{"compound": "(100) Mg2SnO4 surface", "space_group": "Pbam, no. 55", "system": "5.2-Å-thick slab", "method": "rigid-ion Morse (force field)", "surface energy [J/m²]": 1.66}
{"compound": "Sc2InGaN4", "space_group": "R-3m", "system": "Si substituting for Ga, 1 in 4", "method": "DFT-PBEsol", "lattice constant a [angstrom]": 3.153, "c-axis lattice parameter [angstrom]": 30.41, "mean dopant-site bond length (CN = 6) [angstrom]": 2.032, "volumetric strain based on volume per atom [%]": -1.335}
{"compound": "3R-MoSSe", "space_group": "R3m", "system": "sheet, 4 layers", "method": "DFT (LDA)", "energy of cleavage [J/m²]": 0.39}
{"compound": "TaVS5", "space_group": "Pmm2, no. 25", "system": "free-standing 2D crystal, 1-layer", "method": "optB88-vdW", "density of states N(E) averaged over approximately EF ± 0.2 eV [states/eV per atom]": 0.275}
{"compound": "Mg3B2O6", "space_group": "Pnnm, no. 58", "system": "substitutional In impurity at the Mg site (site 2 of 2), on 1 of 12 sublattice sites", "method": "PET-OMat-S (machine-learned potential)", "energy of substitution [eV]": 4.39}
{"compound": "In2Al5As7", "space_group": "I-4m2, no. 119", "system": "neutral As vacancy (site 2 of 4), supercell size: 28 atoms", "method": "DFT (LDA)", "remark": "doubtful", "total magnetization of the cell [μB]": 0.000, "maximum local spin moment [μB]": 0.000}
{"compound": "HfTi3O8", "space_group": "C222, no. 21", "system": "substitutional F impurity at the O site (site 1 of 3), on 1 of 24 sublattice sites", "method": "DFT-PBEsol", "remark": "doubtful", "total magnetization of the cell [μB]": 0.333, "maximum local spin moment [μB]": 0.042}
{"compound": "Pb2SSe", "space_group": "P4/mmm", "system": "(110) surface, 9.0 Å film", "method": "MS2", "electron affinity (EA) [eV]": 3.62}
{"compound": "Cd3ZnSeS3", "space_group": "Pmm2, no. 25", "system": "substitutional N impurity at the S site (next to 3 Cd and 1 Zn), on 1 of 12 sublattice sites", "method": "DFT-PBE", "calculated maximum gap around the Fermi energy [eV]": 0.892, "calculated energy of the lowest unoccupied state relative to the highest occupied state [eV]": 0.000}
{"compound": "AlCl3", "space_group": "C2/m, no. 12", "system": "free-standing 2D crystal, 2L", "method": "r2SCAN+D4", "electron affinity (EA) [eV]": 2.12}
{"compound": "Sn4Pb3GeSe8", "system": "free-standing 2D crystal", "method": "DFT-PBE", "average nearest-neighbor distance ⟨dNN⟩ [angstrom]": 2.734, "thickness between the outermost atoms [angstrom]": 2.833, "lattice constant a [angstrom]": 8.799, "lattice parameter b [angstrom]": 17.16, "mean interatomic distance between germanium and its 3 nearest neighbouring atoms [angstrom]": 2.669, "mean interatomic distance between lead and its 3 nearest neighbouring atoms [angstrom]": 2.927}
{"compound": "(11-20) ZnSiSb2 surface", "space_group": "P3m1, no. 156", "system": "8.6-Å-thick slab", "method": "DFT-PBE", "average nearest-neighbor distance ⟨dNN⟩ [angstrom]": 2.577, "slab thickness d between the centres of the outermost atoms [angstrom]": 7.486, "shortest interatomic distance [angstrom]": 2.490}
{"compound": "NbW2SnS8", "space_group": "P-6m2, no. 187", "method": "r2SCAN+rVV10", "lattice constant a [angstrom]": 3.313, "c-axis lattice parameter [angstrom]": 24.63}
{"compound": "NbNi3", "space_group": "Pmmn, no. 59", "system": "neutral Ni vacancy (site 2 of 2), Ni-rich environment, 32 atoms per supercell", "method": "MACE-MPA-0 (machine-learned potential)", "energy of formation [eV]": 1.78}
{"compound": "(001) Ga2Al2GeO8 surface", "space_group": "C2/m, no. 12", "system": "15.2-Å-thick slab", "method": "DFT-PBEsol", "calculated smallest direct gap [eV]": 1.460}
{"compound": "TaGe2", "space_group": "P3212", "system": "neutral Ta vacancy, 27-atom cell", "method": "DFT-PBE", "density of states N(E) averaged over approximately EF ± 0.4 eV [states/eV per atom]": 0.347}
{"compound": "Ga2AlAsSb2", "space_group": "P21, no. 4", "system": "substitutional Zn impurity at the Ga site (next to 4 Sb), on 1 of 8 sublattice sites", "method": "WC", "remark": "doubtful: it includes the strain energy of another functional's geometry", "energy of substitution [eV]": 0.66}
{"compound": "(11-20) GaAlN2 surface", "space_group": "P3m1, no. 156", "system": "6.3-Å-thick slab", "method": "HSE06@PBE", "calculated smallest direct gap [eV]": 3.552}
{"compound": "VFe2Al", "space_group": "Fm-3m, no. 225", "system": "substitutional Mn impurity at the Fe site, on 1 of 16 sublattice sites", "method": "PET-OMat-S (machine-learned potential)", "energy of substitution [eV]": 0.21}
{"compound": "Hf3Ni2Si3", "space_group": "Cmcm, no. 63", "system": "neutral Hf self-interstitial, 48-site supercell, all Δμ = 0 relative to the elemental phases", "method": "DFT (LDA)", "energy of formation [eV]": 4.12}
{"compound": "Ga2TeSe", "system": "sheet", "method": "PBE+D3(BJ)", "remark": "doubtful", "electron affinity (EA) [eV]": 4.09}
{"compound": "CdHgSe2", "space_group": "P1", "system": "neutral O interstitial, 24-atom cell", "method": "DFT-PBEsol", "maximum displacement of a host atom from its unrelaxed position [angstrom]": 0.788}
{"compound": "(11-20) CdHgSSe surface", "space_group": "R3m, no. 160", "system": "6.4-Å-thick slab", "method": "DFT-PBE", "calculated smallest direct gap [eV]": 1.102}
{"compound": "BaSrTi2O6", "space_group": "Fm-3m, no. 225", "method": "DFT (LDA)", "remark": "doubtful: it includes the strain energy of another functional's geometry", "ΔHf [eV/atom]": -3.55}